Relaxed structures from a DFT study of Cu(iPr-amd) adsorbed on Al-terminated θ-CuAl2(001) precovered with 5.5 C2H5 per nm²

They can include metastable forms and reference structures, such as a clean host or a free molecule. Learned potentials proposed many of the starting structures, and made any amorphous part.

A slab (Al80C20Cu30H50), relaxed in rev-vdW-DF2 with the first 60 atoms held:
180
Lattice="13.5152 0 0 0 13.5152 0 0 0 30" pbc="T T F"
Al 2.275 0.068 6
Al 5.474 0.428 6
Al 13.447 2.275 6
Al 3.131 2.635 6
Al 7.681 2.771 6
Al 10.88 3.131 6
Al 5.338 4.978 6
Al 8.537 5.338 6
Al 13.087 5.474 6
Al 2.771 5.834 6
Al 10.744 7.681 6
Al 0.428 8.041 6
Al 4.978 8.177 6
Al 8.177 8.537 6
Al 2.635 10.384 6
Al 5.834 10.744 6
Al 10.384 10.88 6
Al 0.068 11.24 6
Al 8.041 13.087 6
Al 11.24 13.447 6
Cu 0 0 7.218
Cu 9.461 1.352 7.218
Cu 5.406 2.703 7.218
Cu 1.352 4.055 7.218
Cu 10.812 5.406 7.218
Cu 6.758 6.758 7.218
Cu 2.703 8.109 7.218
Cu 12.164 9.461 7.218
Cu 8.109 10.812 7.218
Cu 4.055 12.164 7.218
Al 3.987 0.924 8.435
Al 7.186 1.284 8.435
Al 11.736 1.419 8.435
Al 1.419 1.779 8.435
Al 9.393 3.627 8.435
Al 12.591 3.987 8.435
Al 3.627 4.122 8.435
Al 6.826 4.482 8.435
Al 1.284 6.33 8.435
Al 4.482 6.69 8.435
Al 9.033 6.826 8.435
Al 12.232 7.186 8.435
Al 6.69 9.033 8.435
Al 9.889 9.393 8.435
Al 0.924 9.529 8.435
Al 4.122 9.889 8.435
Al 12.096 11.736 8.435
Al 1.779 12.096 8.435
Al 6.33 12.232 8.435
Al 9.529 12.591 8.435
Cu 0 0 9.653
Cu 9.461 1.352 9.653
Cu 5.406 2.703 9.653
Cu 1.352 4.055 9.653
Cu 10.812 5.406 9.653
Cu 6.758 6.758 9.653
Cu 2.703 8.109 9.653
Cu 12.164 9.461 9.653
Cu 8.109 10.812 9.653
Cu 4.055 12.164 9.653
Al 13.126 5.501 10.733
Al 7.953 13.091 10.742
Al 5.4 0.427 10.847
Al 13.473 2.266 10.825
Al 3.107 2.566 10.839
Al 7.657 2.775 10.793
Al 10.906 3.1 10.792
Al 8.503 5.313 10.791
Al 10.727 7.7 10.803
Al 4.964 8.25 10.797
Al 8.184 8.545 10.798
Al 10.374 10.838 10.846
Al 2.284 0.058 10.909
Al 5.351 4.961 10.856
Al 2.742 5.839 10.862
Al 0.443 8.078 10.858
Al 5.838 10.794 10.876
Al 0.153 11.22 10.855
Al 11.235 13.451 10.851
Al 2.694 10.359 11.021
Cu 9.466 1.367 12.091
Cu 1.332 4.016 12.118
Cu 10.74 5.382 12.087
Cu 6.77 6.735 12.096
Cu 12.169 9.41 12.148
Cu 8.112 10.785 12.106
Cu 13.467 0.049 12.162
Cu 5.416 2.683 12.165
Cu 2.627 8.1 12.215
Cu 4.096 12.116 12.231
Al 12.409 6.932 12.928
Al 7.21 1.063 12.973
Al 9.124 3.682 12.975
Al 12.434 3.87 12.975
Al 3.654 4.162 13.008
Al 4.493 6.677 13.018
Al 9.085 7.024 12.965
Al 6.556 9.041 12.983
Al 11.981 11.73 12.984
Al 9.488 12.584 13.02
Al 1.757 12.133 13.134
Al 4.603 0.692 13.499
Al 11.5 1.245 13.541
Al 0.739 1.959 13.534
Al 6.583 4.615 13.533
Al 9.968 9.658 13.5
Al 6.367 11.911 13.534
Al 1.569 6.092 13.557
Al 4.042 9.831 13.56
Al 0.641 8.832 13.658
C 1.52 11.872 15.099
H 2.491 2.633 15.165
C 1.41 2.509 15.348
H 1.012 3.537 15.326
H 12.851 11.812 15.31
H 4.142 8.187 15.37
C 3.667 9.188 15.449
H 12.646 9.747 15.387
H 1.716 10.825 15.357
C 4.262 0.769 15.467
C 11.083 1.124 15.519
H 9.075 2.013 15.518
C 6.625 4.871 15.539
H 2.589 8.964 15.49
C 9.818 9.402 15.5
C 6.738 11.736 15.513
H 2.373 12.431 15.523
H 0.037 13.412 15.516
H 3.179 0.716 15.631
C 1.637 6.035 15.572
H 8.339 6.243 15.629
H 6.764 7.059 15.649
H 12.823 8.025 15.571
C 13.405 8.967 15.56
H 8.759 9.112 15.641
H 8.507 13.04 15.567
H 10.399 8.483 15.702
H 7.262 10.777 15.661
C 0.215 12.35 15.717
H 10.758 0.102 15.782
H 10.382 3.187 15.781
H 4.428 2.907 15.898
H 7.17 3.997 15.939
H 5.604 4.813 15.946
H 0.738 5.462 15.874
H 1.417 7.07 15.859
H 4.665 13.332 15.85
H 7.011 0.325 16.045
C 10.057 2.153 16.001
C 7.301 6.162 16.004
H 5.784 11.648 16.048
H 12.033 1.283 16.051
H 5.941 2.036 16.09
H 3.133 4.523 16.109
H 3.746 6.184 16.119
C 7.552 12.886 16.104
C 4.854 1.949 16.232
C 2.865 5.563 16.346
H 9.673 11.44 16.291
C 10.196 10.498 16.498
H 11.273 10.718 16.479
C 1.185 1.939 16.748
C 4.109 9.831 16.762
H 0.18 12.204 16.811
H 1.558 0.912 16.869
C 0.503 9.163 16.949
H 5.202 9.836 16.863
H 3.76 10.872 16.858
H 0.12 1.934 17.022
H 1.085 10.088 17.043
H 9.891 2.094 17.091
H 7.356 6.226 17.104
H 1.165 8.335 17.243
H 7.811 12.717 17.165
H 4.669 1.872 17.318
H 2.706 5.615 17.438
H 1.705 2.56 17.498
H 9.947 10.207 17.533
H 3.705 9.275 17.626
H 13.216 9.21 17.707
